Calculated properties

r2SCAN gives a neutral V-on-Mn antisite (8-fold site) in Ti3VMn4 (P4/mmm) (32-atom cell, from the pure elements) (remark: doubtful: the cells may be in different spin or electronic states, so their differences needn't come from the stated change) a formation energy of -1.07 eV.